First-principles data

| compound | system | theory | remark | log10 of the zero-point-energy-corrected forward reaction frequency in Hz (s⁻¹) at 125 °C | log10 of the zero-point-energy-corrected forward reaction frequency in Hz (s⁻¹) at 400 °C | log10 of the ZPE-corrected reverse rate constant in s⁻¹ at 125 °C | log10 of the ZPE-corrected reverse rate constant in s⁻¹ at 400 °C |
|---|---|---|---|---|---|---|---|
| C dangling bond (three Si back bonds) near the interface of SiO2 with the polar faces of 4H-SiC | 0.8 Å into the 4H-SiC from interface 2, the C face, (000-1), of 4H-SiC against SiO2, total charge 0, reaction: C• + HF → C-F + H | LC-ωPBE + transition-state theory with a kT/h prefactor | one path at one site in one model; not checked against measurements | -23.0 | -8.1 | -2.4 | 4.1 |
| a Si dangling bond (backed by three O) near the interface of SiO2 on Si0.75Ge0.25(110) strained to Si | 4.3 Å into the amorphous SiO2 from interface 2, total charge 0, reaction: Si• + H2O → Si-OH + H | LC-ωPBE + transition-state theory with a kT/h prefactor | one path at one site in one model; an end point may not be fully relaxed; not checked against measurements | 7.5 | 10.0 | -4.4 | 2.9 |
| a regular Si-O bond near the interface of nitrided SiO2 on Si(001) | 0.9 Å into the amorphous SiO2 from interface 1, total charge 0, reaction: among the atoms of Si-O + H2, a step that breaks H-H and forms Si-H and O-H | HISS + transition-state theory with a kT/h prefactor | one path at one site in one model; a more direct path may be much lower; not checked against measurements | -27.5 | -10.8 | 5.6 | 8.8 |
| an O vacancy near the interface of amorphous SiO2 on amorphous InGaZnO4 | 6.4 Å into the amorphous InGaZnO4 from interface 1, total charge +1, reaction: H in the O vacancy → the vacancy + H on a nearby anion | HISS + transition-state theory with a kT/h prefactor | one path at one site in one model; not checked against measurements | -3.1 | 3.7 | 1.2 | 6.2 |